Computed values

Crystal & Space group & System & Method & Remark & Result \\
\hline
dissociation step cyclo[CH(O)CHCHCHCHCH]_ads → C$_{6}$H$_{6}$_ads + O_ads on the Ir(111) slab & - & - & optB88-vdW//rev-vdW-DF2 & the same calculation in rev-vdW-DF2 missed its lab check & activation barrier from the adsorbed reactant 1.23 eV \\
the reaction Ti(C6H6)* → Ti* + C6H6* on Si-terminated TiSi(210) (axes b < c < a) & - & - & harmonic transition-state theory on optB88-vdW//rev-vdW-DF2 & the same calculation in rev-vdW-DF2 missed its lab check on barriers; no saddle was found on the path & log10 of the forward rate constant in s⁻¹ (200 °C) -3.0; log10 of the forward rate constant in s⁻¹ (300 °C) 0.2; log10 of the forward rate constant in s⁻¹ (400 °C) 2.5; log10 of the backward rate constant in s⁻¹ (300 °C, per site at unit coverages) 13.0 \\
Al$_{0.67}$Sc$_{0.33}$N with 6.25% cation-site Ge doping compensated by 2.08% cation-site vacancies in the layered-hexagonal (h-BN-type) phase, layers held planar & - & cell and ions relaxed to zero stress, single Al$_{28}$Sc$_{16}$Ge$_{3}$N$_{48}$ SQS cell & HSE06 on r2SCAN+rVV10 geometries & this method missed its lab check & computed band gap (counting any defect levels) 3.17 eV \\
lead zirconate titanate 50/50 & R3m & substitutional P on the Ti site, chemical potentials referenced to the elemental phases & r2SCAN with HSE06 band edges & not checked against measurements & formation energy with Fermi level in mid gap 4.88 eV; most stable charge with Fermi level in mid gap 1 e \\
barium monosilicide & Cmcm & lattice parameters ordered b > a > c & r2SCAN + Boltzmann transport with electron-phonon scattering & this method missed its lab check & phonon-limited resistivity at 295 K (along a) 124 μΩ cm; phonon-limited resistivity at 295 K (along b) 167 μΩ cm; phonon-limited resistivity at 295 K (along c) 34.2 μΩ cm; phonon-limited resistivity at 295 K (from the conductivity's mean over directions) 69.3 μΩ cm; electron mean free path at 295 K, as ρλ over the phonon-limited resistivity 9.63 nm \\
initially adsorbate-free Cu(111) slab with H added at an areal density of 6.1 nm⁻² & - & recoil ejection of H from the surface, H knocked outward at 0° to the surface normal, no atom higher, 3 H-Cu bonds to the substrate, 0.66 nm² supercell at 0 K & r2SCAN molecular dynamics & this method missed its lab check on differences between elements' cohesive energies; from the kinematics of one elastic head-on hit from behind, so not a sputtering threshold & minimum He ion energy to give the threshold recoil 4.28 eV; minimum Ne ion energy to give the threshold recoil 15.2 eV; minimum Ar ion energy to give the threshold recoil 28.6 eV; minimum Kr ion energy to give the threshold recoil 58.5 eV; minimum Xe ion energy to give the threshold recoil 90.9 eV; minimum electron energy to give the threshold recoil 1.26 keV \\
TiN(111) with a complete O monolayer at the would-be N positions and 1/3 ML of H bound to O & - & Cl atom (bonded to Al; accepting an H bond from O; one of 3 alike) of intact adsorbed AlCl3, surface coverage 1.08 nm⁻² & PBEsol ΔSCF on r2SCAN+rVV10 geometries & its lab check passed, but had no case like this; an idealized termination & core-level Cl 2p3/2 binding energy (from the Fermi level, calibrated to one measured line) 199.59 eV \\
monoclinic zirconium oxide & P2$_{1}$/c & substitutional Co on the Zr site & r2SCAN with HSE06 band edges & a charge may not be stable; this method missed its lab check & lowest stable charge -3 e \\
w-ZnO containing uncompensated V_O at 2.08% of the O sites & - & Zn$_{48}$O$_{47}$ cell at its equilibrium lattice parameters & r2SCAN+rVV10 & - & volume per cation site 23.19 Å³; c/a ratio 1.611; mean internal parameter u 0.3794 \\
MoF* + * → Mo* + F* on Mo(111), with * a surface site & - & - & harmonic transition-state theory on rev-vdW-DF2 & this method missed its lab check on barriers & log10 of the forward rate constant in s⁻¹ (200 °C) 7.8; log10 of the forward rate constant in s⁻¹ (300 °C) 8.7; log10 of the forward rate constant in s⁻¹ (400 °C) 9.3; log10 of the backward rate constant in s⁻¹ (300 °C, per site at unit coverages) 10.8 \\
amorphous In-Zn-O with In:Zn = 1:2 & - & In atom (bonded to 6 O; 3.82 Å from the defect) at interstitial H (charge -1; as a hydroxyl; nearest metals Zn at 2.4 Å, Zn at 2.5 Å, In at 2.6 Å, In at 2.6 Å and In at 2.8 Å) & r2SCAN & not checked against measurements; a learned potential made the glass; it may ionize in a larger cell; metals trap two of the electrons, and in HSE06 such forms are almost never as stable as charge +1; includes a lasting rearrangement of the glass; without the cell's charged background, about 0.2 eV higher per unit of positive charge; with the core hole its sign may differ & initial-state In 1s binding-energy shift (relative to its element's mean in the defect-free film) -0.46 eV; initial-state In 1s binding-energy shift (relative to the same atom without the defect) -0.16 eV \\
reaction SiCH2CHCH2* → CH2CHCH2* + Si* on Si-terminated MnP-type RhSi(011) (axes b < a < c) & - & - & RPBE//rev-vdW-DF2 & not checked against measurements & reaction energy (each species adsorbed separately) 0.04 eV \\